Computed values

According to DFT-LDA, cinnabar-type mercury monoxide (remark: doubtful: it includes the strain energy of another functional's geometry) has an E_form of -0.52 eV/atom. In the lab, it shows a formation enthalpy of -90.5 kJ/mol (yellow, hexagonal).
According to r²SCAN+D3(BJ)+SOC, Hg2Ag3 (C2/m) has a calculated energy band gap of 0.00 eV.
At the r2SCAN meta-GGA level, Rb2HfCl4Br2 (I4/m) (remark: doubtful) shows a conduction-band effective mass of 1.90 mₑ.
According to HSE06 hybrid DFT, TiNi2P2 (P-3m1) (remark: without LO-TO splitting) has a highest phonon wavenumber at q = 0 (without LO–TO splitting) of 392 1/cm.
At the SevenNet-0 (machine-learned potential) level, Ba2ScAsS3O3 (Fmm2) shows an E_form of -1.81 eV/atom.
According to HSE06 hybrid DFT, AuIrS2 (R-3m) (-1% uniaxial strain along [0001]) has a calculated energy band gap of 2.14 eV.
At the HISS+SOC level, La6LuScO2 (Fm-3m) (-0.5% isotropic strain within the (001) plane) shows an atomic volume of 27.6 Å^3/atom.
At the PET-MAD-S 1.6+D3(BJ) (machine-learned potential) level, Ba4SSe3 (Pmmm) shows an E_form of -2.46 eV/atom.
At the r²SCAN+D3(BJ) level, VMo2S5Se (P3m1) shows a magnetic moment of 0.10 μB per atom.
At the GFN1-xTB (tight binding) level, InAl2PAs2 (I-4m2) (ε_[110] = -2%, uniaxial) shows a ΔE vs. the undeformed cell of 1.315 meV per atom and a uniaxial stress (tension positive) of -0.878 GPa.
At the DFT (PBEsol) level, MgLaGe2 (P4/mmm) shows an elastic tensor component C13 of 46.23 GPa, an elastic tensor component C33 of 130.3 GPa, an elastic tensor component C44 of 43.36 GPa, a ν_H of 0.250, a polycrystalline longitudinal sound velocity of 4.503 km/s and a polycrystalline transverse sound velocity of 2.599 km/s.
At the M06-SX level, Cd2ZnSSe2 (P3m1) shows a calculated direct band gap of 1.694 eV.
According to CHGNet 0.3.0 (machine-learned potential), RbNiPF6 (P3) (remark: without LO-TO splitting) has a highest phonon wavenumber at q = 0 (without LO–TO splitting) of 675 1/cm.
According to r²SCAN+rVV10, HfSnSSe3 (P3m1) (at 1.5 GPa) has a length of lattice vector a of 3.731 Å, a c of 11.96 Å, a calculated density of 6.521 g/cm3, a mean NN distance of 2.636 Å and an avg. NN distance at the Hf site (6 neighbors) of 2.611 Å.
According to PBEsol+U, Mg3ZnTe4 (Pmm2) has an atomic volume of 31.8 Å^3/atom.
At the DFT (PBEsol) level, ReSn4 (I4/mmm) shows a compression modulus of 81 GPa.
According to HSE06 hybrid DFT, Sc2TaRu3Si3 (Amm2) has an atomic volume of 15.0 Å^3/atom.
At the r2SCAN meta-GGA level, Ti3Mo2Cu (P4/mmm) shows a length of lattice vector a of 3.179 Å, a c of 9.097 Å, a calculated density of 7.206 g/cm3 and a mean NN distance of 2.685 Å.
According to CAM-B3LYP, Rb2AuBr (Cmcm) (remark: without LO-TO splitting) has a highest phonon wavenumber at q = 0 (without LO–TO splitting) of 100 1/cm.
At the PET-OMat-S (machine-learned potential) level, RbMoTeO6 (P312) shows a compression modulus of 47 GPa.
According to PET-OMAD-S (machine-learned potential), Ge9Si5 (R3m) has an atomic volume of 21.6 Å^3/atom.
According to r²SCAN+SOC, AgCuAl2 (Cmme) has an atomic volume of 14.8 Å^3/atom.
At the PET-OMAD-S (machine-learned potential) level, Sc3GaN4 (Cmmm) (-1% isotropic strain within the (010) plane) shows a ΔE vs. the undeformed cell of 2.735 meV per atom and an average in-plane normal stress (+ tensile, − compressive) of -4.150 GPa.
At the HSE03 level, Y3Co2Ga (P4/mmm) shows a wavenumber of the lowest-lying optical phonon at the Brillouin zone centre (negative if imaginary) of 83.21 1/cm.
At the HSE06 hybrid DFT level, Ga3Al2P2N3 (R3m) (remark: doubtful: it includes the strain energy of another functional's geometry) shows an E_form of -0.45 eV/atom.
At the r²SCAN+D3(BJ) level, Cs2RbKH4 (Cmmm) shows a calculated energy band gap of 2.38 eV.
According to r2SCAN meta-GGA, Li3PSe4 (lithium tetraselenophosphate) (I-42m) has a static ε_r of 7.3.
According to r²SCAN-L, CsGeTeS2 (P1) (remark: doubtful) has a conduction-band effective mass of 0.65 mₑ.
According to optPBE-vdW, Pt3Al (Fm-3m) (remark: without LO-TO splitting) has a highest phonon wavenumber at q = 0 (without LO–TO splitting) of 187 1/cm.
According to DD-RSH-CAM, 2H-SnS2 (P-3m1) has a calculated energy band gap of 2.53 eV. Measurements on it find a band gap of 2.1 eV (berndtite).
At the PET-MAD-S 1.6 (machine-learned potential) level, In3GaAs4 (Pmm2) shows an orientation-averaged phonon thermal conductivity at room temperature of 15.22 W/m·K and an average κ_L at room temperature (isotopically pure) of 15.26 W/m·K. Experimentally, Ga0.25In0.75As (alloy, F-43m) has a thermal conductivity of 0.08 W/(cm K) (polycrystal, 300 K).
According to HSE06 hybrid DFT, In4S2Te3Se (P1) (+2% isotropic strain within the (010) plane) has a maximum first-shell Te–neighbour separation r_max of 2.856 Å and a strain component in the direction normal to (010) of -1.425 %.